Computed values

- AlN₃Sc₂ (C2/m): r²SCAN0 calculated band gap 2.54 eV
- Hf₃TiW₈ (R3m), +1.6% uniaxial strain along [0001]: PBEsol calculated band gap 0.00 eV
- Al5P3Sb2 (R3m): HSE06 calculated band gap 0.83 eV
- MnBiScTe4, sheet: PBE calculated band gap 0.34 eV
- Mg5Co9P7 (P-6): SCAN calculated band gap 0.00 eV
- AuBiSeTe (P3m1), at 2 GPa: BLYP calculated band gap 0.00 eV
- Sb₂Te₃ (antimony(III) telluride) (R3̄m): vdW-DF2 calculated band gap 0.16 eV; vs expt.: band gap = 0.3 eV (rhombohedral)
- high cristobalite (silica), -2.4% uniaxial strain along [111]: HSE06@PBE calculated band gap 7.13 eV; vs expt.: unstrained SiO2 (amorphous, fused silica): band gap = 8.9 eV
- Br₂NbSe₂ (C2/m), +1.2% biaxial strain in the (001) plane: PBE calculated band gap 0.59 eV
- GeSi2N4 (Cc), -2.25% biaxial strain in the (001) plane: HSE06@PBE calculated band gap 5.11 eV
- GaAlAs2 (P3m1), +2.4% biaxial strain in the (0001) plane: GW (G0W0@PBEsol) calculated band gap 1.26 eV
- AlGaIn₂N₄ (Pc): HSE06@PBE calculated band gap 1.99 eV
- LuScSi2O7 (C2), at 2 GPa: PBEsol calculated band gap 4.80 eV
- In3AlB2N6 (P31m): r²SCAN calculated band gap 1.27 eV
- Ge₂SeSn₂Te₃ (Pm), +1% biaxial strain in the (001) plane, other dimensions held: GW (G0W0@PBE) calculated band gap 0.71 eV
- ZrTe₂ (zirconium ditelluride) (P3̄m1), on the lattice of PtTe2: r²SCAN+rVV10 calculated band gap 0.00 eV